{"formula": "gaseous TaCl4(acac)", "case": "name: (acetylacetonato)tetrachlorotantalum", "xc": "ωB97M-V//ωB97X-D3(BJ)", "remark": "not checked against measurements", "vertical ionization energy [eV]": 9.60, "adiabatic ionization energy [eV]": 8.94, "vertical electron affinity [eV]": 1.99, "adiabatic electron affinity [eV]": 2.24, "anion vertical detachment energy [eV]": 2.55}
{"formula": "gaseous RuMeF2", "case": "name: difluoro(methyl)ruthenium", "xc": "r2SCAN-D4//ωB97X-D3(BJ)", "remark": "not checked against measurements", "vertical ionization energy [eV]": 9.39, "vertical electron affinity [eV]": 1.63, "adiabatic electron affinity [eV]": 1.74, "anion vertical detachment energy [eV]": 1.84}
{"formula": "gaseous HfCl3(dmp)", "case": "name: trichloro(3-dimethylaminopropyl)hafnium", "xc": "PBE0-D3(BJ)//ωB97X-D3(BJ)", "remark": "not checked against measurements", "vertical ionization energy [eV]": 9.05, "adiabatic ionization energy [eV]": 7.82, "adiabatic electron affinity [eV]": 0.32, "anion vertical detachment energy [eV]": 1.01}
{"formula": "gaseous Zr(OMe)4(NH3)", "case": "name: amminetetramethoxozirconium", "xc": "PBE0-D3(BJ)//ωB97X-D3(BJ)", "remark": "not checked against measurements", "vertical ionization energy [eV]": 8.66, "adiabatic ionization energy [eV]": 7.93}
{"formula": "gaseous Ta(SiMe3)F4", "case": "name: tetrafluoro(trimethylsilyl)tantalum", "xc": "PBE0-D3(BJ)//ωB97X-D3(BJ)", "remark": "not checked against measurements", "vertical ionization energy [eV]": 9.39, "adiabatic ionization energy (the cation is rearranged) [eV]": 7.64, "vertical electron affinity [eV]": 0.54, "adiabatic electron affinity [eV]": 1.16, "anion vertical detachment energy [eV]": 1.99}
{"formula": "gaseous SnMeCl", "case": "name: chloro(methyl)tin", "xc": "PBE0-D3(BJ)//ωB97X-D3(BJ)", "remark": "not checked against measurements", "vertical ionization energy [eV]": 8.70, "adiabatic ionization energy [eV]": 8.43, "vertical electron affinity [eV]": 1.05, "adiabatic electron affinity [eV]": 1.21, "anion vertical detachment energy [eV]": 1.29}
{"formula": "gaseous SnH3(OiPr)", "case": "name: trihydrido(isopropoxo)tin", "xc": "PBE0-D3(BJ)//ωB97X-D3(BJ)", "remark": "not checked against measurements", "vertical ionization energy [eV]": 9.30, "adiabatic ionization energy [eV]": 8.72, "adiabatic electron affinity [eV]": 0.10, "anion vertical detachment energy [eV]": 1.65}
{"formula": "gaseous Mg(allyl)", "case": "name: (allyl)magnesium", "xc": "B2GP-PLYP-D3(BJ)//ωB97X-D3(BJ)", "remark": "not checked against measurements", "vertical ionization energy [eV]": 6.83, "adiabatic ionization energy [eV]": 6.65, "vertical electron affinity [eV]": 0.80, "adiabatic electron affinity [eV]": 0.99, "anion vertical detachment energy [eV]": 1.55}
{"formula": "gaseous AlMe2Br", "case": "name: bromodimethylaluminium", "xc": "CCSD(T)//ωB97X-D3(BJ)", "vertical ionization energy [eV]": 10.11, "adiabatic ionization energy [eV]": 9.49}
{"formula": "gaseous SiMe(SH)", "case": "name: methyl(sulfanyl)silicon", "xc": "CCSD(T)//ωB97X-D3(BJ)", "remark": "not checked against measurements", "vertical ionization energy [eV]": 8.69, "adiabatic ionization energy [eV]": 8.28, "vertical electron affinity [eV]": 0.32, "adiabatic electron affinity [eV]": 0.56, "anion vertical detachment energy [eV]": 0.66}
{"formula": "gaseous SiMe2Et", "case": "name: ethyldimethylsilicon", "xc": "B2GP-PLYP-D3(BJ)//ωB97X-D3(BJ)", "remark": "not checked against measurements", "vertical ionization energy [eV]": 7.15, "adiabatic ionization energy [eV]": 6.09, "vertical electron affinity [eV]": 0.26, "anion vertical detachment energy [eV]": 1.36}
{"formula": "gaseous IrH", "case": "name: iridium monohydride", "xc": "CCSD(T)//ωB97X-D3(BJ)", "remark": "not checked against measurements", "vertical ionization energy [eV]": 8.74, "adiabatic ionization energy [eV]": 8.74}